Simulation summary

When interstitial F at the coincidence interface of tetragonal WSi2(110) with Ti-terminated TiN(111) (one solute atom per 0.71 nm², matched at 4:9 surface cells, rotated by 0.2°, TiN strained by 1.2% and 0.4%) is calculated with DFT (r2SCAN) (remark: not checked against measurements; an idealized interface, with no sites tried inside the TiN; the conductor would break within itself first), the free-surface segregation energy from an interstitial site in bulk WSi2 (negative if bound) (solute on the TiN fracture surface) is -8.50 eV.